formula, space group, method, remark, energy relative to the Pmmn structure [meV/atom]
tetragonal Ta2O5, "I4/mmm, No. 139", optB88-vdW, doubtful: it includes the strain energy of another functional's geometry, 183.8